Calculated properties

orthorhombic EuAl<sub>2</sub>S<sub>4</sub> (europium aluminum sulfide) (Cccm, no. 66) | r2SCAN | volume: 23.1 Å³ per atom
(100)-oriented gamma-O<sub>9</sub>S<sub>3</sub> surface | r²SCAN+rVV10 | E<sub>vac</sub> − E<sub>VBM</sub>: 9.42 eV
Pt8Si2B (C2/m), (511) surface | r2SCAN | work function φ: 5.07 eV
(131)-oriented orthorhombic Fe-Pt compound FePt<sub>5</sub> surface (Cmmm, no. 65) | r2SCAN | work function φ: 5.44 eV
tetragonal ordered ZnTe<sub>0.5</sub>Se<sub>0.5</sub> (P-4m2, no. 115), temperature: 300, bands: hse06, carriers: electrons, doping: 19 | r²SCAN's bands fitted to HSE06's (with spin-orbit coupling) | E<sub>CBM</sub> − E<sub>VBM</sub> of the bands used (HSE06+SOC): 1.73 eV
rhombohedral Al<sub>2</sub>S<sub>3</sub> (aluminum sulfide) (R-3c, no. 167) | r²SCAN+rVV10 | D<sub>calc</sub>: 2.91 g/cm³ | decomposition energy ΔE<sub>d</sub> (compound minus competing phases): 28 meV per atom | cohesive energy (E<sub>coh</sub>): 4.58 eV atom⁻¹; vs observed: density = 2.36 g/cm³ (γ); Al2S3 (P61): cohesive energy = 4.59 eV per atom (heats of formation)
(110)-oriented cubic ordered InSb<sub>0.25</sub>As<sub>0.75</sub> surface (P-43m, no. 215) | r²SCAN+rVV10 | E<sub>surf</sub>: 0.63 J m-2
orthorhombic Sr<sub>2</sub>PrInSe<sub>5</sub> (strontium praseodymium indium selenide) (Cmc2<sub>1</sub>, no. 36) | HSE06 | average effective mass of the heavier carrier (HSE06): 1.659 m_0